Computed values

Formula; Space group; Case; Theory; Remark; Result; experiment
SrMnSbF; P4/nmm; biaxial ε∥ = +1.5%, (001) plane; HSEsol; -; calculated Eg 1.65 eV; -
Sn3Ge5; P3m1; +2.25% uniaxial deformation along [11-20]; GFN1-xTB (tight binding); -; average volume per atom 27.5 Å³ per atom; -
Ni2CuIn3; Cmmm; -; PET-OMat-S (machine-learned potential); -; average volume per atom 18.0 Å³ per atom; -
Ba3HfZr2O9; P4/mmm; under 3 GPa; GGA-PBE; doubtful; hole eff. mass (directional harmonic avg.) 1.187 m_e; -
Zn2SeTe; P2; -; GGA-PBEsol; -; B0 62 GPa; -
CoZrSi2; Pmn21; -; DFT-LDA; -; formation energy from the elements -0.77 eV/atom; -
In; P63/mmc; -; GGA-PBEsol; -; "volumetric mass density 7.544 g cm⁻³; ⟨dNN⟩ 3.291 angstrom; cell length a 3.297 angstrom; c lattice constant 10.74 angstrom; average In-site bond length (12 nearest neighbors) 3.294 angstrom"; In (distorted ccp, I4/mmm): density = 7.31 g/cm³
CsCdBr3 (cesium cadmium bromide); P63/mmc; -; GGA-PBEsol; without LO-TO splitting; highest optical phonon frequency at Γ 182 cm^-1; -
vacancy-ordered double perovskite cesium hexachlorostannate; -; -; DFT-LDA; -; "Hill shear modulus 9.90 GPa; Young's modulus (Voigt–Reuss–Hill average) 25.37 GPa; elastic constant C11 28.71 GPa; elastic constant C12 14.67 GPa; elastic constant C44 12.46 GPa"; -
VSbO5; Amm2; +2.25% shear deformation between [001] and [010]; GGA-PBE; -; "E_strain 0.118 meV per atom; σ_shear 0.447 GPa"; -
W2Al; P42/mnm; biaxial ε∥ = +0.5%, (110) plane; GGA-PBE; -; "cell length a 9.608 angstrom; c lattice constant 5.039 angstrom; volumetric mass density 14.09 g cm⁻³; ⟨dNN⟩ 2.572 angstrom; shortest center-to-vertex distance in the W coordination polyhedron 2.504 angstrom; longest W–neighbour distance in the first coordination sphere 3.183 angstrom"; -
K5Sr2Bi3; I4/mmm; -; HSE; -; calculated lowest direct bandgap 0.466 eV; -
spinel magnesium gallate; -; biaxial ε∥ = -3%, (001) plane; GGA-PBE; -; average volume per atom 10.7 Å³ per atom; -
L12 VPd3; -; -; GGA-PBEsol; not the ground state; "electronic density of states near the Fermi level (within about 0.2 eV) 1.142 states/eV per atom; ⟨vF⟩ 2.252 10⁵ m/s; electron spin polarization in an energy window around EF 90.23 %; highest spin magnetic moment among all atomic sites 1.279 Bohr magnetons"; -
TiGeSi2O8; Immm; -; GGA-PBEsol; -; CBM effective mass 0.97 m_e; -
Co2CuIn; P3m1; keeping the Co2CuAl lattice; GGA-PBEsol; -; magnetic moment per atom 0.73 μ_B/atom; -